{"compound": "FeSb4", "space_group": "No. 5", "method": "r²SCAN", "lattice constant a [angstrom]": 6.028, "cell length b [angstrom]": 12.19, "c [angstrom]": 6.573}
{"compound": "F4KO2OsRb", "space_group": "No. 8", "method": "LDA", "volume per atom [Å³ per atom]": 14.1}
{"compound": "O8Si2SnTi", "space_group": "No. 47", "method": "revTPSS", "CBM effective mass [m_e]": 0.87}
{"compound": "In5Se6", "space_group": "No. 12", "method": "r²SCAN", "average DOS within approximately ±0.4 eV of the Fermi level [states/eV per atom]": 0.228}
{"compound": "Ni2PPd", "system": "thin film exposing the (010) face, ~8 Å thick, indexed on the ordered crystal's axes", "method": "HSE06", "average DOS within approximately ±0.2 eV of the Fermi level [states/eV per atom]": 0.323}
{"compound": "Ag3Au3InPd3Sn5", "space_group": "No. 146", "method": "r²SCAN", "volume per atom [Å³ per atom]": 20.5}
{"compound": "CdHg2Te3", "space_group": "Cc", "system": "Zn substituting for Cd, 1 in 6", "method": "HSE06", "theoretical max. energy gap near E_F [eV]": 0.441, "theoretical E_gap (HOMO-LUMO) [eV]": 0.441}
{"compound": "IrRuScTa", "space_group": "No. 216", "system": "neutral Ru antisite on the Sc site, 32-atom simulation cell", "method": "r²SCAN", "average nearest-neighbor outward relaxation at the defect site [angstrom]": 0.086, "largest displacement of a host atom [angstrom]": 0.174}
{"compound": "(10-10) Al6CoGe2 surface", "space_group": "No. 189", "system": "5.7 Å slab", "method": "HISS", "average DOS within approximately ±0.2 eV of the Fermi level [states/eV per atom]": 0.266}
{"compound": "(10-10) Au4Ca2MgSr surface", "space_group": "No. 166", "system": "5.7 Å slab", "method": "r2SCAN+D3(BJ)-ATM", "theoretical band gap [eV]": 0.00}
{"compound": "MnFe2Pd3Ni3", "space_group": "R32", "method": "r2SCAN+rVV10", "net spin moment [μ_B/atom]": 1.44}
{"compound": "Ba4P2S", "space_group": "No. 141", "system": "neutral Ba vacancy, 28-atom simulation cell", "method": "PBEsol+SOC", "remark": "doubtful: differences from other cells or methods may come from unequal k-meshes, smearings or other settings", "maximum atom-resolved spin moment [μB]": 0.224}
{"compound": "Ca3Au2Ga7", "space_group": "C2/m", "method": "HSE12s", "average DOS within approximately ±0.4 eV of the Fermi level [states/eV per atom]": 0.298}
{"compound": "Pt9Ti2Zr", "space_group": "No. 123", "system": "neutral Pt vacancy (site 4 of 4), 24-atom supercell, referenced to the pure elements", "method": "LAK", "remark": "doubtful: it includes the strain energy of another functional's geometry", "E_form [eV]": 1.34}
{"compound": "Ca2Ag4Zn3Al", "space_group": "P-4m2", "system": "neutral Ag vacancy (site 2 of 3), 30-atom cell, from the pure elements", "method": "PBEsol", "remark": "doubtful: it relaxed to a cell whose proportions differ from the given one's by over 8%", "E_form [eV]": 0.90}
{"compound": "In2Pd6Sc3Y", "space_group": "No. 71", "method": "r²SCAN", "volume per atom [Å³ per atom]": 18.2}
{"compound": "wurtzite-derived BeN2Si", "system": "Ga incorporated on the Be sublattice, sublattice concentration 1/8", "method": "evGW0@r2SCAN", "theoretical max. energy gap near E_F [eV]": 3.808, "theoretical E_gap (HOMO-LUMO) [eV]": 1.779}
{"compound": "CrCsP2S7", "space_group": "No. 5", "method": "TASK", "maximum atom-resolved spin moment [μB]": 3.280}
{"compound": "(1 0 0) Au4GaSb2Sn surface", "space_group": "No. 139", "system": "11.2 Å slab", "method": "HISS", "average DOS within approximately ±0.2 eV of the Fermi level [states/eV per atom]": 0.352}
{"compound": "CaRu6P4", "space_group": "P-6m2", "system": "O substituting for P (9-fold site), 1 in 12", "method": "MACE-MPA-0 (machine-learned potential)", "energy of substitution [eV]": 5.78}
{"compound": "CuF3", "space_group": "R-3c", "system": "S substituting for F, 1 in 24", "method": "r²SCAN", "remark": "doubtful: the moment doesn't fit the electron count, so bands are partly filled on this k-mesh", "total magnetization of the cell [μB]": 0.695, "maximum atom-resolved spin moment [μB]": 1.082}
{"compound": "(0 1 0) NScTi surface", "space_group": "No. 62", "system": "9.4 Å slab", "method": "r²SCAN", "specific surface energy [J m-2]": 2.11}
{"compound": "C5Zr6", "space_group": "No. 12", "method": "r²SCAN", "lattice constant a [angstrom]": 5.787, "cell length b [angstrom]": 10.00, "c [angstrom]": 5.785}
{"compound": "Ni2Pd", "space_group": "No. 164", "method": "r²SCAN", "average DOS within approximately ±0.2 eV of the Fermi level [states/eV per atom]": 1.009, "spin polarization near the Fermi level [%]": -66.78, "maximum atom-resolved spin moment [μB]": 0.946}
{"compound": "D03 Fe3Ga", "system": "Mg incorporated on the Ga sublattice, sublattice concentration 1/8", "method": "PBEsol+DMFT", "maximum long-time d-shell magnetic moment in the paramagnetic phase [μB]": 2.332, "instantaneous d-shell moment (maximum over sites) [μB]": 2.617}
{"compound": "AgHg2AlSe4", "space_group": "I-42m", "system": "Zn substituting for Hg, 1 in 8", "method": "SevenNet-0+D3(BJ) (machine-learned potential)", "energy of substitution [eV]": -0.98}
{"compound": "Al5As3GaSb3", "space_group": "No. 25", "system": "Si incorporated on the Sb sublattice (site 1 of 3), sublattice concentration 1/6", "method": "HSE06", "remark": "doubtful: it includes the strain energy of another functional's geometry", "energy of substitution [eV]": 1.36}
{"compound": "Ag4Be2GeSiTe8", "space_group": "No. 38", "method": "PET-OMat-S (machine-learned potential)", "ΔE_f [eV/atom]": -0.12}
{"compound": "(1 1 0) CuHfIrSc surface", "space_group": "No. 216", "system": "11.4 Å slab", "method": "rev-vdW-DF2", "average DOS within approximately ±0.2 eV of the Fermi level [states/eV per atom]": 0.738}
{"compound": "AlCu5Ti6", "space_group": "No. 99", "system": "neutral Cu vacancy (site 1 of 5), 48-atom simulation cell", "method": "PBEsol", "average DOS within approximately ±0.4 eV of the Fermi level [states/eV per atom]": 0.607}
{"compound": "ScBi3O6", "space_group": "P21/c", "system": "neutral O vacancy (site 1 of 3), 40-atom cell, from the pure elements", "method": "SevenNet-0 (machine-learned potential)", "E_form [eV]": 3.36}
{"compound": "ScPtAu", "space_group": "I4mm", "method": "LAK", "average DOS within approximately ±0.4 eV of the Fermi level [states/eV per atom]": 0.406}